- Co(0001) with an adatom, reaction Co(CH3COO)* → Co(CH3COO)(g) at the added Co atom (originally bonded to 3 Co), 1.31 nm² cell: r2SCAN+rVV10 (remark: not checked against measurements; its electronic state is in doubt) energy change on desorption of the etch product 4.59 eV
- bixbyite In2O3 (Ia-3), interstitial Br diffusion, path: the lowest for long-range travel, charge +1: r2SCAN meta-GGA (remark: a rival form or path lies close; not checked against measurements) pressure derivative of the migration barrier, dE_m/dP 0.8 Å³, lowest slope of migration energy vs. tensile biaxial strain in the (001) plane among hop orientations -85 meV/%, biaxial strain sensitivity of the activation energy for migration, (001) plane, tension positive, signed maximum over orientations 100 meV/%, (∂E_m/∂ε)_min over orientations, uniaxial stress along [110], tension positive -57 meV/%, largest (most positive) strain coefficient of the migration energy among orientations, under uniaxial tension along [110] 65 meV/%
- W (110), bare, reaction Ru(tmm)(CO)3 → Ru(tmm)(CO)2* + CO* (Ru(tmm)(CO)3 = tricarbonyl(trimethylenemethane)ruthenium) at a full inhibitor layer of pyridine (bound by pyridine → C5H4N* + ½ H2; 4.7 per nm²), 1.48 nm² surface unit cell, gas-phase pressure of 10 Pa: transition-state theory on optB88-vdW//r2SCAN+rVV10 (remark: not checked against measurements; a higher saddle may lie on the way; an unconfirmed saddle; the inhibitors move aside, over an unknown barrier; with estimated vibrations) log10(net TOF / s⁻¹) at 150 °C, without competing reactions -26.2, log10(net TOF / s⁻¹) at 250 °C, without competing reactions -21.8, log10(net TOF / s⁻¹) at 350 °C, without competing reactions -18.8
- C (Fd-3m), Se on C's site, neutral: r2SCAN meta-GGA off-center displacement of Se 0.26 Å
- WSi2 (I4/mmm), atomic site-swapping disorder, LRO parameter 0.90, ordered = 1, random = 0: GGA-PBEsol minimum W–W nearest-neighbor distance 2.52 Å, d_min(W–Si) 2.39 Å, minimum Si–Si nearest-neighbor distance 2.33 Å
- amorphous In-Ga-Zn oxide (In:Ga:Zn = 1:4:1), O atom (bonded to 1 In and 2 Ga; 3.75 Å from the defect) at interstitial H (charge -1; as H on metal; nearest metals In at 1.9 Å, In at 2.0 Å, Zn at 2.8 Å, In at 2.9 Å and Ga at 3.2 Å): r2SCAN meta-GGA (remark: not checked against measurements; a learned potential made the glass; usually not the lowest form at this charge; without the cell's charged background, about 0.2 eV higher per unit of positive charge; with the core hole its sign may differ) O 1s BE shift (initial state only) vs. mean O BE of the defect-free film -0.19 eV, initial-state O 1s core-level binding energy shift relative to the same atom in the defect-free structure -0.67 eV
- the aqueous equilibrium [Ta(C3H2O4)(OH)3(H2O)] ⇌ [TaO(C3H2O4)(OH)2(H2O)]⁻ + H⁺, ligand, in any protonation state: malonate: ωB97M-V/SMD//B3LYP-D4 with 12 explicit outer waters plus a DLPNO-CCSD(T) correction found without them (remark: the same calculation in ωB97M-V/SMD missed its lab check; the method's mean absolute error on like measurements is 1.9 log units) pKa (25 °C) -0.7
- the reaction HCN* → CN* + H* on Ru(10-15): harmonic transition-state theory on RPBE//rev-vdW-DF2 log10(k_1/s⁻¹), forward step, T = 200 °C 11.4, log10(k_1/s⁻¹), forward step, T = 300 °C 11.8, log10(k_1/s⁻¹), forward step, T = 400 °C 12.0, log10 of the reverse rate constant in s⁻¹ at 300 °C, per site at unit coverages 6.4, log10 of the fraction of gas-phase collisions with the surface that lead to reaction at 300 °C 0.0